First-principles data

HSE predicts that La5P4Sb (R-3m) (remark: doubtful: it includes the strain energy of another functional's geometry) has a heat of formation of -1.72 eV atom⁻¹.